| Crystal | Space group | Case | Functional | Result |
|---|---|---|---|---|
| NiSb2F12 | P-1 | (011) surface, ending in F over F and F | r2SCAN+U+rVV10 | m_loc of the uppermost Ni sites 1.76 μB |
| (011̄2) SnSc₂MnO₆ surface | R3, No. 146 | terminated by 2 O, with Mn beneath, from the bulk band edges | DFT-HSE06 | E_vac − E_CBM 2.19 eV |
| In₀.₉₃₈Mn₀.₀₆₂N | P6₃mc, No. 186 | random solid solution | DFT-r2SCAN | ⟨d_NN(In–N)⟩ 2.16 angstrom; ⟨d_NN(Mn–N)⟩ 1.99 angstrom |
| ordered ZrTe₀.₅Se₁.₅ | C2/m, No. 12 | - | r2SCAN+rVV10 | energy of exfoliation 18.3 meV Å⁻²; exfoliation energy 78 meV atom⁻¹; ionisation energy of the monolayer 5.32 eV |